{"compound": "unsupported 2-cation-layer Hf₀.₅Zr₀.₅O₂ (100) slab cleaved from the centrosymmetric orthorhombic Pbcn phase", "system": "Miller indices referred to a 4.9 × 5.7 × 5.2 Å cell, alternating Hf and Zr planes, clean surface", "method": "r2SCAN+rVV10", "remark": "not checked against measurements; the film left that phase as it relaxed, and what it became depends on the search", "excess stress per surface in the direction of the 5.21 Å cell edge (positive values tensile) [N/m]": 0.63, "excess stress per surface transverse to the 5.21 Å cell edge (positive values tensile) [N/m]": 2.66, "magnitude of the excess shear force per unit length per face along the 5.21 Å cell edge [N/m]": 5.14}
{"compound": "free-standing HfO₂ slab (parent phase: antipolar orthorhombic Pbca, orientation: (201), cation layers: 3)", "system": "indices based on a 10.0 × 5.2 × 5.0 Å unit cell, bare surfaces", "method": "r2SCAN+rVV10", "remark": "not checked against measurements; the film left that phase as it relaxed, and what it became depends on the search", "excess stress per surface in the direction of the 5.21 Å cell edge (positive values tensile) [N/m]": -1.35, "excess stress per surface transverse to the 5.21 Å cell edge (positive values tensile) [N/m]": 6.75, "magnitude of the excess shear force per unit length per face along the 5.21 Å cell edge [N/m]": 0.69}